Calculated properties

According to GGA-PBE, MgZnS2 (No. 166) has a B0 of 81 GPa.
According to GGA-PBE, CaMgH4 (No. 11) has a min. optical phonon freq. at Γ (imag. as negative) of 106.2 1/cm.
According to GGA-PBE, Zr2TiCr12Fe (No. 187) has a cell parameter a of 5.634 Å and a c-axis lattice parameter of 7.932 Å.
According to LDA, PbTiO3 (No. 38) has a calculated energy band gap of 1.72 eV.